Calculated properties

Calculations on the etch step Br2(g) → Br (on 1 C and 1 Si) + Br (on 1 Si) (Br2 breaking its Br-Br bond) on bare 4H-SiC(11$\bar{2}$0) surface (1.07 nm² surface cell) with HSE06-D3(BJ)//r2SCAN+rVV10 (remark: not checked against measurements) yield an intrinsic activation energy (relative to the adsorbed reactant) of -0.01 eV, a transition-state energy relative to the separated reactants of -1.41 eV and an E$_b$,rev of 0.94 eV. With r2SCAN, we obtain for the point defect Hg$_\text{Ge}$ in rutile germanium dioxide [No. 136] (overall spin moment 0 μB when the defect charge is +2, 1 μB when it is +1) (remark: a lower electronic state was found; one charge would lose its carrier to a band; such energies were too low in their lab check) a vertical PL energy, conduction band electron captured by the defect at q = +2 of 2.35 eV and a vertical excitation energy from the VBM to the defect level, initial charge state +2 of 0.16 eV. With r2SCAN+rVV10, we obtain for Ru(EtCp)2 adsorbed on amorphous HfO2 with 6.7 F per nm² (coverage 0.84 per nm², intact) (remark: one small patch, and a learned potential made the glass; the surface is metastable, as it has a lower form) a sum of the net atomic Bader charges over the adsorbate of 0.07 e and an adsorption-induced vacuum level shift of -0.71 eV. With HSE06, we obtain for the v$_\text{In}$–S$_\text{P}$ center in InP (indium phosphide) (lowest formation energy configuration for each q) a charge-state -1 relaxation volume, Fermi level pinned to the valence band edge of -12.7 Å³, a charge-state -1 relaxation volume, Fermi level pinned to the conduction band edge of -26.9 Å³, a min. slope of formation energy vs. (001) biaxial tensile strain across orientational variants of the defect, q = -1, E$_F$ = VBM of 39 meV/%, a maximum dE_f/dε over defect orientations for biaxial tensile strain in the (001) plane, q = -1, E$_F$ at the VBM of 57 meV/%, a strain sensitivity of the defect formation energy under [110] uniaxial tensile stress, signed minimum over orientations (q = -1, Fermi level at VBM) of 10 meV/% and a maximum strain derivative of the defect formation energy over orientations, uniaxial tension along [110], charge state -1, Fermi level at the VBM of 46 meV/%.